Calculated properties

formula & symmetry & system & method & remark & result \\
\hline
R3m InGaZnO$_4$ with 25% of the In atoms replaced by Si (3.1×10²¹ cm⁻³) & - & crystal with Ga and Zn in separate layers, periodic array of neutral dopants, at the undoped r2SCAN lattice, no spin-orbit coupling & HSE06 on r²SCAN geometries & not checked against measurements & electron Fermi energy referenced to the conduction band edge 2.039 eV \\
amorphous InGaZnO$_4$ quenched at 3 K/ps & - & O atom (bonded to 1 In, 1 Ga and 1 Zn; 3.03 Å from the defect) at interstitial H (charge -1; as H on metal; nearest metals Ga at 1.6 Å, Zn at 2.0 Å, Ga at 2.7 Å, Ga at 2.8 Å and Zn at 3.0 Å) & HSE06 on r²SCAN geometries & such values missed their lab check; a learned potential made the glass; usually not the lowest form at this charge & electric quadrupole coupling constant C_Q of the O-17 nucleus 4.76 MHz \\
gaseous RhBr4 & - & name: rhodium tetrabromide & B2GP-PLYP-D3(BJ)//ωB97X-D3(BJ) & - & electronic energy difference E(quartet) − E(doublet) 0.97 eV \\
non-crystalline In–Ga–Zn oxide with [In]:[Ga]:[Zn] = 2:2:1 & - & O atom (bonded to 2 Ga and 1 Zn; 2.48 Å from the defect) at interstitial H (charge -1; as a hydroxyl; nearest metals Ga at 2.3 Å, In at 2.4 Å, In at 2.4 Å, Zn at 2.5 Å and Ga at 2.5 Å) & r²SCAN & such values missed their lab check; a learned potential made the glass; it may ionize in a larger cell; metals trap two of the electrons, and in HSE06 such forms are almost never as stable as charge +1 & electric quadrupole coupling constant C_Q of the O-17 nucleus 5.48 MHz; asymmetry parameter η of the electric field gradient tensor 0.45 \\
amorphous indium gallium oxide with an atomic In:Ga ratio of 3:1 & - & O atom (bonded to 3 In; 3.61 Å from the defect) at an O vacancy (charge +2; the missing O was bonded to 2 In and 1 Ga; nearest metals In at 2.1 Å, Ga at 2.4 Å, In at 2.8 Å, In at 3.1 Å and In at 3.5 Å) & LAK on r²SCAN geometries & such values missed their lab check; a learned potential made the glass; includes a lasting rearrangement of the glass & electric quadrupole coupling constant C_Q of the O-17 nucleus 5.41 MHz \\
the gas-phase reaction SeMe(NCO) → SeMe + NCO & - & - & a collision-limit estimate on r²SCAN-D4//PBE0-D3(BJ) & not checked against measurements & log10(k∞,max/s⁻¹) at 200 °C -9.6; log10(k∞,max/s⁻¹) at 300 °C -4.8; log10(k∞,max/s⁻¹) at 400 °C -1.5 \\
low-cristobalite SiO$_2$(101) with 4.9 single silanol groups per square nanometre & - & reaction O-H* + AlEt3 → O-AlEt2* + C2H6 (first ligand exchange), 1.63 nm² cell & rev-vdW-DF2//r²SCAN+rVV10 & not checked against measurements & E$_{ads}$ of the unreacted molecule (negative = bound) -1.15 eV; net reaction energy including product desorption, from separated reactants to separated products -2.01 eV; E$_{rxn}$ at the most stable site found (separated products vs. separated reactants) -2.65 eV; product-complex energy relative to the separated reactants (products adsorbed, not yet desorbed) -2.33 eV; desorption energy of the gaseous product 0.32 eV \\
the reaction WF2* → WF* + F* on W(110) & - & - & RPBE//rev-vdW-DF2 & this method puts whole depositions too far uphill & reaction energy for separately adsorbed reactants and products 0.08 eV \\
single interstitial Li atom in a-SiOCN:H with 11% H & - & charge +1, mean over cells & RPA on r²SCAN's orbitals & not checked against measurements; the glass is a bond-switching model; from 1 of 3 cells & Δ(migration barrier) vs r2SCAN, 10 Å from the lowest-energy site 0.04 eV \\
the reaction Ru(C2H5)Cp(CO)2* → Ru(C2H4)Cp(CO)2* + H* on Ru(0001) precovered with 7.5 NH per nm² & - & 1.59 nm² cell & optB88-vdW//rev-vdW-DF2 & the same calculation in rev-vdW-DF2 missed its lab check on clean surfaces' barriers & activation energy from the adsorbed reactant 1.06 eV; E$_a$,app (from the gas-phase reactant) -0.69 eV; transition-state energy relative to that on the clean surface, both referenced to the gas phase 1.19 eV \\
monoclinic HfO2 & P21/c & As on Hf's site, net spin 1 μB at charge -2 and 0 μB at charge -3 & r²SCAN & one charge is never the lowest (negative U); the same atoms are lower as another defect; the host also self-traps holes; such energies were too low in their lab check & E$_{em}$^vert (h⁺ capture, initial q = -3) 3.13 eV \\
Pca2₁ HfO$_2$ with 3.12% Sn on the cation sites & - & stress-free, one quasi-random Hf31SnO64 cell, uniform polarization reversal with oxygen crossing the cation planes, through Pbcm & r²SCAN+rVV10 & - & transition-state cell volume normalised by the number of cation sites 32.27 Å3; computed bandgap energy (at the transition state) 4.5 eV \\